Formula; Space group; Method; Computed band gap [eV]
La6WO12; R-3, No. 148; HSE06; 4.72